We ran GGA-PBE on ordered Hf0.75Zr0.25N (I4/mmm) (+2.4% biaxial (110) strain at constant perpendicular cell length) and found that its avg. NN distance r_NN is 2.300 angstrom, its minimum first-shell distance around N is 2.291 angstrom and its distance from N to its farthest first-shell neighbor is 2.372 angstrom.
When a sheet of MoS2 is calculated with GGA-PBEsol, the avg. NN distance r_NN is 2.390 angstrom, the thickness between the outermost atoms is 3.116 angstrom, the lattice parameter along the a axis is 3.138 angstrom and the average of the 6 shortest interatomic distances from the Mo site is 2.390 angstrom.
We ran PBE+D3(BJ) on rhombohedral Bi2Se3 (R-3m) (+3% biaxial (0001) strain at constant perpendicular cell length) and found that its avg. NN distance r_NN is 2.939 angstrom, its minimum first-shell distance around Bi is 2.897 angstrom and its distance from Bi to its farthest first-shell neighbor is 3.109 angstrom.
We ran r²SCAN on Pb2Cd2SnTe5 (R3m) (+1.5% biaxial (0001) strain at constant perpendicular cell length) and found that its avg. NN distance r_NN is 3.173 angstrom, its minimum first-shell distance around Pb is 3.262 angstrom and its distance from Pb to its farthest first-shell neighbor is 3.274 angstrom.
We ran rev-vdW-DF2 on SnCd3Se2Te2 (P4mm) (+1.6% uniaxial deformation along [110], cell otherwise fixed) and found that its avg. NN distance r_NN is 2.886 angstrom, its minimum first-shell distance around Se is 2.824 angstrom and its distance from Se to its farthest first-shell neighbor is 3.035 angstrom.
When ScIn3O6 (R3) (-3% uniaxial deformation along [0001], cell otherwise fixed) is calculated with GGA-PBEsol, the avg. NN distance r_NN is 2.087 angstrom, the minimum first-shell distance around In is 2.109 angstrom and the distance from In to its farthest first-shell neighbor is 2.257 angstrom.
When GeSi6C (P1) (lattice fixed to that of SnSi6C) is calculated with GGA-PBEsol, the avg. NN distance r_NN is 2.167 angstrom and the average of the 4 shortest interatomic distances from the Ge site is 2.458 angstrom.
When Mn6AlSi (Pm-3) (lattice fixed to that of Mo6AlSi) is calculated with GGA-PBE, the avg. NN distance r_NN is 2.531 angstrom and the average of the 14 shortest interatomic distances from the Mn site is 2.870 angstrom.
We ran GGA-PBE on ordered Ge0.5Si0.5O2 (Cmmm) (+1.6% biaxial (001) strain at constant perpendicular cell length) and found that its avg. NN distance r_NN is 1.840 angstrom, its minimum first-shell distance around Ge is 1.879 angstrom and its distance from Ge to its farthest first-shell neighbor is 1.999 angstrom.
We ran GGA-PBEsol on Ga2AlSb3 (Imm2) (-3% uniaxial deformation along [100], cell otherwise fixed) and found that its avg. NN distance r_NN is 2.620 angstrom, its minimum first-shell distance around Al is 2.631 angstrom and its distance from Al to its farthest first-shell neighbor is 2.655 angstrom.
We ran DFT-LDA on AgInAsI (R3m) (-4.5% biaxial (11-20) strain at constant perpendicular cell length) and found that its avg. NN distance r_NN is 2.514 angstrom, its minimum first-shell distance around As is 2.424 angstrom and its distance from As to its farthest first-shell neighbor is 2.524 angstrom.
When Hg6S3Se2Te (Cm) (on the lattice of Cd6S3Se2Te) is calculated with GGA-PBEsol, the avg. NN distance r_NN is 2.570 angstrom and the average of the 4 shortest interatomic distances from the Hg site is 2.615 angstrom.
We ran GGA-PBE on Al2CS (R-3m) (+1% uniaxial deformation along [1-100], cell otherwise fixed) and found that its avg. NN distance r_NN is 2.223 angstrom, its minimum first-shell distance around Al is 2.122 angstrom and its distance from Al to its farthest first-shell neighbor is 2.139 angstrom.
We ran r²SCAN on a sheet of In3GaSe3S (ε_biax = -0.75% in plane) and found that its avg. NN distance r_NN is 2.535 angstrom, its thickness between the outermost atoms is 5.385 angstrom, its minimum first-shell distance around In is 2.563 angstrom and its distance from In to its farthest first-shell neighbor is 2.774 angstrom.
When high quartz (SiO2) (+1% biaxial (0001) strain at constant perpendicular cell length) is calculated with GGA-PBEsol, the avg. NN distance r_NN is 1.624 angstrom, the minimum first-shell distance around O is 1.624 angstrom and the distance from O to its farthest first-shell neighbor is 1.624 angstrom.
We ran GGA-PBE on Sc3BSn (Pm-3m) (lattice fixed to that of Sc3BPb) and found that its avg. NN distance r_NN is 2.537 angstrom and its average of the 12 shortest interatomic distances from the Sn site is 3.314 angstrom.
When ordered Ta0.25Nb0.75N (Pmm2) (-3% biaxial (001) strain at constant perpendicular cell length) is calculated with GGA-PBE, the avg. NN distance r_NN is 2.163 angstrom, the minimum first-shell distance around Nb is 2.161 angstrom and the distance from Nb to its farthest first-shell neighbor is 2.185 angstrom.
We ran PBE+D3(BJ) on P5Br2 (R-3m) (lattice fixed to that of P5I2) and found that its avg. NN distance r_NN is 2.516 angstrom and its average of the 3 shortest interatomic distances from the Br site is 2.777 angstrom.
We ran rev-vdW-DF2 on VReS2Te2 (P-6m2) (on the lattice of NbReS2Te2) and found that its avg. NN distance r_NN is 2.551 angstrom and its average of the 6 shortest interatomic distances from the V site is 2.674 angstrom.
We ran r²SCAN on L11 PtCu (R-3m) (+1% biaxial strain in the (0001) plane, other dimensions held) and found that its avg. NN distance r_NN is 2.653 angstrom, its minimum first-shell distance around Cu is 2.653 angstrom and its distance from Cu to its farthest first-shell neighbor is 2.751 angstrom.
When ordered GaP0.5Sb0.5 (P3m1) (lattice fixed to that of Ga2AsSb) is calculated with GGA-PBE, the avg. NN distance r_NN is 2.518 angstrom and the average of the 4 shortest interatomic distances from the P site is 2.520 angstrom.
When Ba3ZrSn2O9 (P-3m1) (lattice fixed to that of Sr3ZrSn2O9) is calculated with GGA-PBE, the avg. NN distance r_NN is 2.228 angstrom and the average of the 12 shortest interatomic distances from the Ba site is 2.919 angstrom.
When PbFe2TiO6 (R3) (on the lattice of PbFe2SnO6) is calculated with GGA-PBEsol, the avg. NN distance r_NN is 2.001 angstrom and the average of the 6 shortest interatomic distances from the Ti site is 2.006 angstrom.
We ran GGA-PBEsol on a sheet of BaBi2Te4 and found that its avg. NN distance r_NN is 3.168 angstrom, its thickness between the outermost atoms is 11.67 angstrom, its lattice parameter along the a axis is 4.481 angstrom and its average of the 6 shortest interatomic distances from the Ba site is 3.406 angstrom.